Calculated properties

Calculations on Ni grain boundary diffusion along the Σ9 (221)[1$\bar{1}$0] symmetric tilt boundary in fcc Al with DFT-r2SCAN (remark: this method missed its lab check) yield an E$_{m}$(Ni_Al–V_Al) along [1$\bar{1}$0] of 0.73 eV, an E$_{m}$(Ni_Al–V_Al) along [11$\bar{4}$] of 0.87 eV, a barrier to nickel migration by an interstitial or interstitialcy mechanism along [1$\bar{1}$0] of 0.74 eV and a barrier to nickel migration by an interstitial or interstitialcy mechanism along [11$\bar{4}$] of 1.53 eV.